wurtzite GaN alloyed with Mg and Ge at 4.17% and 4.17% of the cation sites, respectively, zero external stress, random alloy modelled by one Ga44Mg2Ge2N48 SQS
functional: r2SCAN+rVV10
mean atomic charge of Ga from Bader analysis: 1.67 e
mean atomic charge of Mg from Bader analysis: 1.70 e
mean atomic charge of Ge from Bader analysis: 2.07 e
mean atomic charge of N from Bader analysis: -1.68 e

insertion NiCl2(g) + SiH2(g) → Ni(SiH2Cl)Cl(g)
functional: CCSD(T)//ωB97X-D3(BJ)
remark: the same calculation in ωB97M-V missed its lab check on transition metals' reaction enthalpies; a large T1 diagnostic; a species has a lower, rearranged form; the bond is only partly broken in the product
molar reaction enthalpy Δ_rH at T = 298 K: -250.7 kJ mol⁻¹

gaseous CF3Cl, name: chlorotrifluoromethane
functional: r2SCAN-D4//ωB97X-D3(BJ)
adiabatic IP: 12.13 eV

Rh (rhodium) [No. 225], H bound to a monovacancy, equilibrium vacancies, 1 bar H2, compound formation excluded
functional: r²SCAN
remark: not checked against measurements
log10 of the equilibrium concentration of dissolved H in atoms per host atom at 100 °C: -23.8
log10 of the equilibrium concentration of dissolved H in atoms per host atom at 400 °C: -14.3
log10 of the equilibrium concentration of dissolved H in atoms per host atom at 800 °C: -9.9

Al on N's site in a stack of monoclinic HfO2(001) between TiN(111) electrodes, in the electrode's outer plane at interface 1, at a site bonded to 6 Ti, 6.3×10¹³ per cm²
functional: PBEsol
remark: one site in one model; the defect moves or rebonds away from this site; not checked against measurements
formation energy at the electrode's Fermi level (against fcc Al and N2 molecules): 5.68 eV

the reaction Al(C2H5)2(Cp)* → Al(C2H5)(Cp)* + C2H5* on Al/Ni-terminated NiAl(110)
functional: r2SCAN+rVV10//rev-vdW-DF2
remark: the same calculation in rev-vdW-DF2 missed its lab check
transition-state energy relative to the adsorbed reactant: 0.59 eV
transition-state energy referenced to the vapour-phase reactant: -1.13 eV

clean (111) surface of copper, reaction SiMe2(nOct)(NMe2) → SiMe2(nOct)* + NMe2* (SiMe2(nOct)(NMe2) = (dimethylamino)dimethyl(octyl)silane), slab cell with a surface area of 1.48 nm²
functional: rev-vdW-DF2//r2SCAN+rVV10
remark: r2SCAN+rVV10 missed its lab check on barriers; crowded by its periodic images
transition-state energy relative to the adsorbed state: 1.88 eV
transition-state energy relative to the separated reactants: 0.51 eV

bare W(110), reaction iPrOH → OiPr* + H* (by O-H scission; iPrOH = isopropanol), 1.13 nm² cell
functional: rev-vdW-DF2//r2SCAN+rVV10
remark: r2SCAN+rVV10 missed its lab check on barriers
transition-state energy relative to the adsorbed state: 0.30 eV
transition-state energy relative to the separated reactants: -0.74 eV

low-density amorphous InGaZnO4 (5.24 g/cm³), O atom (bonded to 3 In; 4.00 Å from the defect) at interstitial H (charge +1; as a hydroxyl; nearest metals Ga at 2.5 Å, Zn at 2.5 Å, Zn at 2.9 Å, In at 3.1 Å and In at 3.4 Å)
functional: LAK on r2SCAN geometries
remark: such values missed their lab check; a learned potential made the glass; the sign means little, as η is near 1
¹⁷O NMR quadrupolar coupling parameter C_Q: -4.48 MHz

bare AlN(10-10), band of the antisymmetric deformation of CH3 bonded to Al and Si (mixed with the antisymmetric deformation of CH3 bonded to Si; 2 modes per cell) at the reacting site after the step SiMe3(NMe2) → SiMe3* + NMe2*, A_cell = 0.9 nm²
functional: r2SCAN+rVV10
remark: not checked against measurements; the product may have lower forms
infrared intensity I_⊥ (per cell, field perpendicular to the surface plane): 3.2 km/mol

amorphous InGaZnO_x (In/Ga/Zn molar ratio 1/3/6), O atom (bonded to 1 In, 1 Ga and 2 Zn; 3.43 Å from the defect) at an O vacancy holding one H (charge +1; as H on metal; the missing O was bonded to 2 Ga and 1 Zn; nearest metals Ga at 1.8 Å, Zn at 2.3 Å, Ga at 2.3 Å, Zn at 3.1 Å and Ga at 3.1 Å)
functional: LAK on r2SCAN geometries
remark: such values missed their lab check; a learned potential made the glass
¹⁷O NMR quadrupolar coupling parameter C_Q: -2.45 MHz

hydroxylated monoclinic HfO2(-111), with 2.3 terminal OH and 2.3 bridging OH per nm², Cl atom (in Cl3Zr; bonded to Zr, and to Hf of the surface; one of 2 alike) of reacted ZrCl4 (split into Cl3Zr (on Hf and O) and Cl (on Hf)), coverage 0.76 per nm²
functional: r2SCAN ΔSCF on r2SCAN+rVV10 geometries
remark: its lab check passed, but had no case like this; other products may be lower
binding energy E_b of the chlorine 2p3/2 level with respect to the vacuum level of the surface without adsorbates (calibrated to one measured line): 203.77 eV

free-standing (110) film of 8 cation layers cut from zinc blende (F-43m) GaN, indices defined for lattice constants 4.5, 4.5, 4.5 Å, nothing adsorbed
functional: LDA on r2SCAN+rVV10 geometries
remark: not checked against measurements
surface energy γ (mean of both faces): 2.12 J m⁻²
total energy minus that of bulk wurtzite (B4, P63mc): 485.6 meV per cation
energy of the crystal that it was cut from relative to the bulk wurtzite (P63mc) phase: 11.4 meV per cation
size of the vacuum-level shift from one face to the other: 0.00 eV

amorphous indium-zinc oxide (1:3 In:Zn), O atom (neighbours Zn at 1.93 Å (which has 4 O), Zn at 1.94 Å (4 O), Zn at 1.97 Å (4 O), Zn at 1.97 Å (4 O); 2.82 Å from the defect) at an O vacancy (charge 0; the missing O was bonded to 1 In and 3 Zn; nearest metals Zn at 1.7 Å, In at 1.9 Å, Zn at 2.1 Å, Zn at 2.4 Å and Zn at 3.2 Å), convolved with a 1 eV broadening function, energies calibrated on the observed peak of ZnO
functional: r2SCAN with a full core hole
remark: not checked against measurements; a learned potential made the glass; it may ionize in a larger cell
O K-edge absorption cross section at the 1st of 3 peaks: 1.14 Mb
O K-edge XANES peak height (absolute cross section, 2nd of 3 peaks): 0.95 Mb
O K-edge XANES intensity at the top of peak 3 of 3 (as a cross section): 0.50 Mb

As on the N site at the 180° domain boundary on the (10-10) plane in wurtzite GaN, zigzag IDB*, defect charge 0 e, 1 defect/99 Å² of domain wall
functional: HSE06 on r2SCAN+rVV10 geometries
remark: not checked against measurements
binding energy of the defect to the domain wall, positive for attraction: 0.025 eV
unsigned energy difference of the defect between the two domains: 0.000 eV

amorphous In-Ga oxide (In:Ga = 1:5), Ga atom (neighbours O at 1.88, 1.93, 1.93, 1.97 and 2.10 Å; nearest metal In at 3.11 Å; 7.08 Å from the defect) at an O vacancy holding one H (charge 0; as H on metal; the missing O was bonded to 3 Ga; nearest metals Ga at 1.8 Å, Ga at 1.8 Å, Ga at 2.4 Å, Ga at 3.4 Å and Ga at 3.5 Å)
functional: LAK on r2SCAN geometries
remark: not checked against measurements; a learned potential made the glass; the isotropic part lacks core polarization; this form is never the stable one in HSE06
isotropic component of the ⁶⁹Ga hyperfine coupling tensor: 26.1 MHz
⁶⁹Ga principal hyperfine coupling (smallest in magnitude): 24.4 MHz
principal value of A(⁶⁹Ga) with the second-largest magnitude: 24.7 MHz
⁶⁹Ga hyperfine principal value (largest in magnitude): 29.2 MHz

adsorbed AlCl3 on α-quartz SiO2(0001) carrying 9.7 F per square nanometre, undissociated, 0.70 molecules/nm²
functional: RPA@PBEsol//r2SCAN+rVV10
remark: not checked against measurements; counts from the monomer, though the vapour can be largely dimers
E_ad (negative values indicate attraction to the surface): -0.49 eV

a-Si3N4 with 4.3 NH2/nm² and 4.3 NH/nm², etch step (*N)3SiF + HF(g) + NH3(g) → (*N)2SiF2 + *NH + NH3(g) (HF breaking the Si-N back bond, with NH3 as the proton's relay), Si site with initial bond lengths Si-F 1.60 Å and Si-N 1.73, 1.76, 1.78 Å, breaking the 1.73 Å bond, 1.16 nm² cell
functional: rev-vdW-DF2//r2SCAN+rVV10
remark: not checked against measurements; its edge-sharing tetrahedra may be unusually reactive; one patch of a glass that a learned potential made; one site of one small amorphous model; other bonds change too; the surface is metastable, as it has a lower form
energy of reaction for infinitely separated reactants and products: -0.25 eV
energy of reaction from infinitely separated reactants to surface-bound products prior to desorption: -0.68 eV

amorphous Al2O3 with 7.2 OH per nm², WF6 adsorbed, 1.11 nm² cell
functional: optB88-vdW//r2SCAN+rVV10
remark: not checked against measurements; includes a surface proton's move; one patch of a glass that a learned potential made; the slab has a lower form
non-dissociative adsorption energy (negative if bound): -1.66 eV

the gas-phase dissociative electron attachment e⁻ + MgCl(NEt2) → Mg(NEt2) + Cl⁻
functional: r2SCAN-D4//ωB97X-D3(BJ)
remark: not checked against measurements
thermochemical onset at 0 K: 1.28 eV

Zn(0001) substrate with a pseudomorphic Os coating, film thickness of 2 monolayers
functional: r2SCAN+rVV10
work function: 5.31 eV
min. distance, first deposited layer to substrate zinc atoms: 2.75 Å
q_Bader per atom (first layer): -0.08 e
size of the outermost atomic layer's Hirshfeld spin moment, per atom: 0.00 μ_B
E_d − E_F of the surface layer: -2.08 eV

sublimation 1/2 Ga2(tBu-dad)2H2(s) → GaC10H21N2(g), molecular crystal, P21/c, Z = 2 (primitive cell), ordered model of the disordered structure
functional: rev-vdW-DF2
remark: this method missed its lab check on differences between like compounds; this functional's sublimation energies depend on the pseudopotentials
vibrationless sublimation energy Δ_subE at 0 K: 120.1 kJ mol⁻¹
sublimation enthalpy at 298 K, estimated as the static lattice energy magnitude minus 2RT: 115.1 kJ mol⁻¹

an intermediate of the gas-phase oxidative addition Ru(C6H6) + H2 → RuH2(C6H6), triplet, with both the old and the new bonds
functional: ωB97X-D3(BJ) (ωB97X-V for some structures)
molar entropy at 298 K and 1 bar referenced to the isolated reactants: -85.9 J/(mol K)

SiH3/CoSi2(111) adlayer system with Si termination, lateral cell area: 1.12 nm²
functional: RPBE//rev-vdW-DF2
remark: not checked against measurements
mean formation energy per adsorbate at 6.3 per nm², against SiH4(g) and H2(g): -0.10 eV
mean formation energy per adsorbate at 7.2 per nm², against SiH4(g) and H2(g): 0.01 eV
mean formation energy per adsorbate at 8.1 per nm², against SiH4(g) and H2(g): 0.14 eV

a-Ta2O5 slab with 4.7 surface OH per nm², reaction O-H* + Ru(tmm)(CO)3 → O-Ru(CO)3(tmm·H)* (Ru(tmm)(CO)3 = tricarbonyl(trimethylenemethane)ruthenium) at a full inhibitor layer of acetic acid (bound by AcOH + OH* → C2H3O2* + H2O; 3.9 per nm²), less one molecule per cell,, surface cell area 1.27 nm², p = 10 Pa
functional: transition-state theory on optB88-vdW//r2SCAN+rVV10
remark: not checked against measurements; one patch of a glass that a learned potential made; the slab has a lower form; with estimated vibrations
Arrhenius activation energy of the reaction from the adsorbed state at 250 °C: 0.98 eV
lg(k/s⁻¹) for the reaction starting from the adsorbed state, 250 °C: 3.2
log10 of the backward rate constant (s⁻¹) at 250 °C: 7.3
log10(r_fwd / s⁻¹) per site at 250 °C, reverse reaction neglected: 2.0

gaseous InMe2(NCO)⁻, doublet, anion of: (isocyanato)dimethylindium
functional: ωB97X-D3(BJ)
Hirshfeld charge on In: 0.24 e
Hirshfeld partial charge on each Me ligand: -0.32 e
Hirshfeld charge on the isocyanato ligand: -0.61 e
Hirshfeld N_α − N_β for the In atom: 0.72
Hirshfeld fragment spin population per methyl ligand: 0.11
Hirshfeld spin population on the isocyanato ligand: 0.06

hydroxylated m-ZrO2(-111) surface (4.5 bridging OH/nm²), reaction O-H* + Hf(NMe2)4 → O-Hf(NMe2)3* + HNMe2 (Hf(NMe2)4 = tetrakis(dimethylamido)hafnium) at a full inhibitor layer of aniline (bound by aniline + OH* → C6H6N* + H2O; 2.3 per nm²), slab cell with a surface area of 1.33 nm²
functional: ωB97M-V//r2SCAN+rVV10
remark: not checked against measurements; the top may be a constrained point on the way into the layer
transition-state energy relative to the separated reactants: -0.59 eV
change in transition-state energy on inhibition, inhibited minus uninhibited, most favourable site on each surface: 2.05 eV

intermediate for Ga-As bond breaking in wet etching of GaAs by aqueous OH⁻ (cluster model Ga(OH)2(H2O)-AsH2), 1 further explicit water, etchant at 1 mol/L, hydrolysis; at this point: with the bond broken and no new group other than water on the metal
functional: B3LYP-D4/C-PCM
Ga(central)–As(leaving) bond length: 4.306 Å

acac ligand loss from Al(acac)* to give Al* + acac* on Ru(0001), acac: acetylacetonate
functional: harmonic transition-state theory on r2SCAN+rVV10//rev-vdW-DF2
remark: the same calculation in rev-vdW-DF2 missed its lab check on barriers; DFT didn't follow the whole path
log10(k_f/s⁻¹) at 200 °C: -1.3
log10(k_f/s⁻¹) at 300 °C: 1.2
log10(k_f/s⁻¹) at 400 °C: 3.0
base-10 logarithm of the per-site reverse rate constant in s⁻¹ at 300 °C and unit coverages: 9.2

pair of neutral Al and La atoms in vacuum, lowest electronic state found, relative to the separated-atom limit
functional: scalar-relativistic ωB97M-V
remark: not checked against measurements
V(r = 0.6 Å): 778.6 eV
V(r = 0.7 Å): 469.4 eV
V(r = 0.8 Å): 293.2 eV
V(r = 0.9 Å): 193.9 eV
V(r = 1 Å): 135.0 eV
V(r = 1.1 Å): 96.56 eV

interstitial H near the interface of monoclinic HfO2(001) on amorphous SiO2, 0.6 Å into the monoclinic HfO2 from interface 2, bonded to 1 O at charge +2, bonded to 1 Hf + 1 Si at charge -1
functional: TASK
remark: one site in one model; shallow levels aren't counted; its depth differs with its charge
most stable charge state for E_F at the valence band maximum of monoclinic HfO2: 1 e
stable charge state at E_F = E_CBM of monoclinic HfO2: -1 e

wurtzite GaN with Sc on 33.3% of the cation sites, with the dopants filling adjacent basal planes in turn, stress-free, Ga32Sc16N48 cell, uniform polarization reversal through the layered hexagonal structure
functional: r²SCAN
remark: the same calculation in r2SCAN+rVV10 missed its lab check; real films switch at far lower fields
intrinsic coercive field from the maximum slope of the switching path, forward: 29.4 MV/cm
ideal coercive field from the steepest point of the switching energy profile, backward: 26.9 MV/cm